DFT results

According to r2SCAN, a nitrogen interstitial defect (N<sub>i</sub>) in Ni<sub>5</sub>Al<sub>3</sub> in Cmmm (with the a axis shorter than b) has a relaxation volume (192-site supercell) of 8.6 Å³, a distance from the defect atom to the nearest Ni atom of 1.85 Å and a Bader charge of the N defect atom of -2.04 e. According to ωB97X-D3(BJ), gaseous HfCp⁻ (triplet, anion of: (cyclopentadienyl)hafnium) (remark: more diffuse functions might bind the anion more) has a zero-point energy of 2.224 eV. At the ωB97M-V/C-PCM//B3LYP-D4 level, the aqueous cleavage of the Zn-O bond of Zn(OH)(H2O)2-OIn(OH)2(H2O) (a cluster model of an oxide of In, Ga, Zn or Sn, such as IGZO or ITO) by water (3 further explicit waters, in pure water, hydrolysis) (remark: this method missed its lab check; includes the metal's uptake of water; the metal may hold too few waters; forms with a further bridge, which can be much lower, were left out) shows a Gibbs energy of the reactant complex relative to the separated reactants (25 °C) of -15.6 kJ/mol, a Gibbs energy of the transition state relative to the separated reactants (Zn-O breaks, 25 °C) of 29.8 kJ/mol and a Gibbs energy of the product complex relative to the separated reactants (25 °C) of 7.7 kJ/mol. At the r2SCAN level, a Ga atom (bonded to 5 O at 1.87 to 2.09 Å) in amorphous In-Ga-Zn oxide (In:Ga:Zn = 1:1:4) (defect-free, quenched sample 1) (remark: such values missed their lab check; a learned potential made the glass) shows a quadrupole coupling C_Q of ⁷¹Ga of 21.6 MHz and a field-gradient asymmetry η of 0.68. At the r2SCAN+rVV10 level, tantalum cluster containing 4 atoms, supported on copper(100) (unreacted with the surface) (remark: this method missed its lab check) shows an energy of the heaped or upright form less the flat-lying form of 1.39 eV. According to RPBE//rev-vdW-DF2, the reaction HCOOH* → HCO* + OH* on Ru(0001) precovered with 1.9 (Cp) per nm² (1.59 nm² cell) (remark: a reactant or product has no intact minimum) has an activation barrier from the adsorbed reactant of 0.41 eV. According to RPBE on rescaled r2SCAN geometries, an isolated 0.63 nm thick (100) slab of Mo (molybdenum) in Im-3m (4 atomic layers, with 10.1 N atoms/nm² adsorbed in an ordered layer on the top face) (remark: not checked against measurements) has an adsorption energy per N atom (against ½ N2, negative if bound, without zero-point energy) of -1.36 eV. According to r2SCAN+rVV10//rev-vdW-DF2, the elementary step Ni(CH<sub>2</sub>CHCH<sub>2</sub>)(CH<sub>2</sub>CHCH)* → Ni(CH<sub>2</sub>CHCH<sub>2</sub>)* + CH<sub>2</sub>CHCH* on NiSi(111) with mixed Ni/Si termination (remark: the same calculation in rev-vdW-DF2 missed its lab check) has an activation barrier from the adsorbed reactant of 0.02 eV.